DFT results

crystal	symmetry	system	functional	remark	ΔEf [eV]
La5Zn2Sn	I4/mcm	neutral La interstitial, 32-atom cell, from the pure elements	AM05	doubtful: it includes the strain energy of another functional's geometry	0.58
Ba2Pt6SnGe	C2/m	neutral Pt vacancy (site 1 of 2), 30-atom cell, from the pure elements	BLYP	doubtful: it includes the strain energy of another functional's geometry	0.06
spinel MgSc2Se4	Fd-3m	Se_i⁰, 28-atom supercell, referenced to the pure elements	MACE-MPA-0 (machine-learned potential)	-	0.99
HfPtS2Se2	P-3m1	Hf_Pt⁰, 24-atom supercell, referenced to the pure elements	HSE06	doubtful: it includes the strain energy of another functional's geometry	-2.29
Cu4GaP10	R3m	Vac_P⁰ (site 4 of 4), 30-atom supercell, referenced to the pure elements	SevenNet-l3i5 (machine-learned potential)	-	1.15
Hf2Ta2NbC5	I4/mmm	Vac_Ta⁰, 50-atom supercell, referenced to the pure elements	r²SCAN+SOC	doubtful: it includes the strain energy of another functional's geometry	4.53
Ga2Al3P4As	Imm2	As_Al⁰ (site 2 of 3), 30-atom supercell, referenced to the pure elements	PBEsol	-	2.44
Ta4MoSSe9	R3m	S_Se⁰ (site 2 of 9), 45-atom supercell, referenced to the pure elements	HSE06+D3(BJ)	doubtful: it includes the strain energy of another functional's geometry	-0.47
Ti4FeZn	P4/mmm	Vac_Fe⁰, 24-atom supercell, referenced to the pure elements	TM	doubtful: it includes the strain energy of another functional's geometry	1.84
Bi2SbSe3	P-3m1	Bi_i⁰, 36-atom supercell, referenced to the pure elements	TM	doubtful: it includes the strain energy of another functional's geometry	1.77
Ga4NP3	P3m1	P_Ga⁰ (site 2 of 4), 32-atom supercell, referenced to the pure elements	LDA	doubtful: it includes the strain energy of another functional's geometry	1.17
KMgCuS2	P2/c	neutral Cu vacancy, 40-atom cell, from the pure elements	r2SCAN	-	1.47